formula  symmetry  method  largest altermagnetic splitting between spin-up and spin-down bands [eV]  avg. altermagnetic splitting ΔE_avg [eV]  E(lowest non-altermagnetic order) − E(lowest altermagnetic order) [meV per magnetic atom]
tetragonal NiOs2O6  P42/mnm, tetragonal  r²SCAN+U  0.41  0.049  0.5
monoclinic Co2O(AsO4)  C2/c, monoclinic  r²SCAN  0.33  0.052  47.2